DFT results

Compound	Space group	Case	Theory	Remark	Highest zone-center phonon [cm⁻¹]
Na2AlGaS4	I-4	-	AM05	without LO-TO splitting	450
Cd4HgSeTe4	I-4	ε_[110] = -1.2%, uniaxial	HSE06	without LO-TO splitting	170
Fr3LaF6	I4/m	-	r²SCAN	without LO-TO splitting	433
BeGaAlSe4	I-4	-	WC	without LO-TO splitting	490
Zr4AgGa	I422	ε_[100] = -0.8%, uniaxial	MACE-MPA-0 (machine-learned potential)	without LO-TO splitting	155
Ag2AuGaF6	C2/m	-	PBEsol	without LO-TO splitting	541
Ti3In2	R-3m	-	PBEsol	without LO-TO splitting	235
SrMo2Si2C	P4/mmm	+2.4% [100]/[001] shear strain	PET-OMAD-S (machine-learned potential)	without LO-TO splitting	590
Sr2LaBiO6	R-3	at the lattice parameters of Ca2LaBiO6	PBEsol	without LO-TO splitting	669
SbN9	R-3	P = 6 GPa	r2SCAN+D3(BJ)	without LO-TO splitting	2240
Ra3SrSe4	Cmmm	-	PET-MAD-S 1.6 (machine-learned potential)	without LO-TO splitting	155
NiCu2Sn2	P-6m2	-	PBEsol	without LO-TO splitting	247